r2SCAN ΔSCF on r2SCAN+rVV10 geometries predicts that a C atom (bonded to 2 H, C and Ru; one of 2 alike) of intact adsorbed tricarbonyl(2,3-dimethylbutadiene)ruthenium on bare TiN(100) surface (0.86 nm⁻² coverage) (remark: not checked against measurements) has an initial-state part of the C 1s shift (relative to C bonded to 2 H, C and Ru in gaseous Ru(dmbd)(CO)3, after adding the adsorbate-free surface's work function) of -0.92 eV.
r2SCAN ΔSCF on r2SCAN+rVV10 geometries gives a C atom (bonded to 2 H, N and C; C-N 1.48 Å, C-C 1.54 Å) of intact adsorbed trimethyl(pyrrolidino)silane on (2×2)-O_hcp/Ru(0001) at θ_O = 0.25 (0.99 nm⁻² coverage) (remark: not checked against measurements) an initial-state part of the C 1s shift (relative to C bonded to 2 H, N and C in gaseous SiMe3(NC4H8), after adding the adsorbate-free surface's work function) of 1.30 eV.
r2SCAN ΔSCF on r2SCAN+rVV10 geometries predicts that a C atom (bonded to H, O and 2 C) of intact adsorbed iPrOH on bare NiAl(110) surface (1.08 nm⁻² coverage) (remark: not checked against measurements) has an initial-state part of the C 1s shift (relative to C bonded to H, O and 2 C in gaseous iPrOH, after adding the adsorbate-free surface's work function) of 1.73 eV.
r2SCAN ΔSCF on r2SCAN+rVV10 geometries gives a C atom (in CHO2; bonded to H and 2 O) of reacted HCOOH (split into CHO2 (on Si) and H (on Si)) on clean (100) surface of silicon with p(2×2) ordering of buckled dimers (0.85 nm⁻² coverage) (remark: not checked against measurements; other products may be lower) an initial-state part of the C 1s shift (relative to C bonded to H and 2 O in gaseous HCOOH) of 0.36 eV.
r2SCAN ΔSCF on r2SCAN+rVV10 geometries gives a C atom (bonded to 3 H and Si; one of 2 alike) of intact adsorbed SiMe2(NMe2)2 on Mo(110) surface with a 1/2 ML (2×1) oxygen overlayer in threefold sites (0.89 nm⁻² coverage) (remark: not checked against measurements) an initial-state part of the C 1s shift (relative to C bonded to 3 H and Si in gaseous SiMe2(NMe2)2, after adding the adsorbate-free surface's work function) of 1.04 eV.
r2SCAN ΔSCF predicts that a C-for-O substitution in m-hafnium dioxide (charge +4, on the O site with 3 Hf at 2.04 to 2.14 Å, atom: C with 2 O at 1.31 to 1.33 Å and 2 Hf at 2.38 to 2.62 Å, part of the defect) (remark: such values missed their lab check) has an initial-state part of the C 1s shift (relative to interstitial C at charge +4) of -2.43 eV.
r2SCAN ΔSCF predicts that a C-for-Al substitution paired with a N-for-O substitution in α-aluminium oxide (charge 0, atom: C with 1 N at 1.29 Å and 2 O at 1.36 to 1.37 Å, part of the defect) (remark: such values missed their lab check) has an initial-state part of the C 1s shift (relative to C on Al's site at charge +1) of -2.06 eV.